First-principles data

crystal, case, method, remark, barrier for the same area of wall without the defect [eV]
Be on the Ga site at the 180° domain boundary on the (21-30) plane in wurtzite GaN, "an IDB* with a kink every 2½ cells, whose step moves those kinks, charge -1, one defect per 87 Å² of wall", PBEsol on r2SCAN+rVV10 geometries, not checked against measurements, 1.095